Compound & Space group & Theory & Result \\
\hline
RbIF4 & C2/c & r²SCAN shifted to the HSE06 gap & refractive index in the long-wavelength limit 1.61; clamped-ion dielectric permittivity ε(∞) 2.60; real refractive index (589 nm) 1.64; long-wavelength birefringence 0.126; optical anisotropy Δn (589 nm) 0.135; Abbe coefficient 35 \\
C$_5$H$_7$N$_3$ & P2$_1$2$_1$2$_1$, #19 & r²SCAN+rVV10 shifted to the HSE06 gap & refractive index in the long-wavelength limit 1.85; clamped-ion dielectric permittivity ε(∞) 3.42; real refractive index (589 nm) 1.91; long-wavelength birefringence 0.412; optical anisotropy Δn (589 nm) 0.477; Abbe coefficient 18 \\
K6I5Br & C2/m & r²SCAN+rVV10 shifted to the HSE06 gap & refractive index in the long-wavelength limit 1.71; clamped-ion dielectric permittivity ε(∞) 2.92; real refractive index (589 nm) 1.74; long-wavelength birefringence 0.000; optical anisotropy Δn (589 nm) 0.000; Abbe coefficient 28 \\
Rb$_2$CaVCl$_6$ & Fm$\bar{3}$m, #225 & r²SCAN+U+rVV10 shifted to the HSE06 gap & refractive index in the long-wavelength limit 1.69; clamped-ion dielectric permittivity ε(∞) 2.84; real refractive index (589 nm) 1.71; Abbe coefficient 45; energy at which direct absorption first reaches 1 per micrometre 5.24 eV; calculated E$_{onset}$ − E$_g$ 0.97 eV \\
FeGa$_2$Se$_4$ & P$\bar{4}$2m, #111 & r²SCAN shifted to the HSE06 gap & refractive index in the long-wavelength limit 2.58; clamped-ion dielectric permittivity ε(∞) 6.65; real refractive index (589 nm) 2.92; long-wavelength birefringence 0.069; optical anisotropy Δn (589 nm) 0.056; energy at which direct absorption first reaches 1 per micrometre 2.16 eV \\
SrIBr & C2/m, #12 & r²SCAN+rVV10 shifted to the HSE06 gap & refractive index in the long-wavelength limit 1.81; clamped-ion dielectric permittivity ε(∞) 3.27; real refractive index (589 nm) 1.85; long-wavelength birefringence 0.030; optical anisotropy Δn (589 nm) 0.033; Abbe coefficient 28 \\
MnNb3O6 & C2/m & r²SCAN+U shifted to the HSE06 gap & refractive index in the long-wavelength limit 3.89; clamped-ion dielectric permittivity ε(∞) 15.1; real refractive index (589 nm) 2.55; long-wavelength birefringence 0.774; optical anisotropy Δn (589 nm) 0.658; energy at which direct absorption first reaches 1 per micrometre 0.74 eV \\
HfVBr6 & P-31m & r²SCAN+U+rVV10 shifted to the HSE06 gap & refractive index in the long-wavelength limit 2.03; clamped-ion dielectric permittivity ε(∞) 4.12; real refractive index (589 nm) 2.13; long-wavelength birefringence 0.201; optical anisotropy Δn (589 nm) 0.305; Abbe coefficient 11 \\
K$_3$TiBr$_7$ & Cm, #8 & r²SCAN+rVV10 shifted to the HSE06 gap & refractive index in the long-wavelength limit 1.98; clamped-ion dielectric permittivity ε(∞) 3.90; real refractive index (589 nm) 2.53; long-wavelength birefringence 0.134; optical anisotropy Δn (589 nm) 1.131; energy at which direct absorption first reaches 1 per micrometre 2.04 eV \\
demicheleite-(I) (BiSI) & Pnma, #62 & r²SCAN+rVV10 shifted to the HSE06 gap & refractive index in the long-wavelength limit 3.00; clamped-ion dielectric permittivity ε(∞) 8.98; real refractive index (589 nm) 3.42; long-wavelength birefringence 0.373; optical anisotropy Δn (589 nm) 0.553; energy at which direct absorption first reaches 1 per micrometre 2.51 eV \\
KAuH & C2/m, #12 & r²SCAN shifted to the HSE06 gap & refractive index in the long-wavelength limit 2.15; clamped-ion dielectric permittivity ε(∞) 4.61; real refractive index (589 nm) 2.27; long-wavelength birefringence 0.346; optical anisotropy Δn (589 nm) 0.439; energy at which direct absorption first reaches 1 per micrometre 1.66 eV \\
CaP$_2$ & P2$_1$/c, #14 & r²SCAN shifted to the HSE06 gap & refractive index in the long-wavelength limit 2.98; clamped-ion dielectric permittivity ε(∞) 8.85; real refractive index (589 nm) 3.63; long-wavelength birefringence 0.351; optical anisotropy Δn (589 nm) 0.633; energy at which direct absorption first reaches 1 per micrometre 2.00 eV \\